DFT results

| Crystal | Case | Functional | Remark | Δφ_bn (positive if EWF rises) [eV] |
|---|---|---|---|---|
| O interstitial in an electrode/dielectric/electrode stack of (001)-oriented monoclinic HfO2 between TaC(001) | in the electrode, 3.9 Å from interface 2, 7.5×10¹³ cm⁻² | LAK | one site in one model; only its sign was checked against measurements | -0.01 |